First-principles data

Compound	Method	Remark	Migration energy of the substitutional phosphorus–ruthenium vacancy complex along [1-100] [eV]	Migration energy of the substitutional phosphorus–ruthenium vacancy complex along [22-4-3] [eV]	Diffusion barrier of the P interstitial or interstitialcy along [1-100] [eV]	Diffusion barrier of the P interstitial or interstitialcy along [22-4-3] [eV]
P diffusing along the (11-24)[1-100] STGB of hcp Ru	r2SCAN meta-GGA	this method missed its lab check	1.90	1.43	2.51	2.26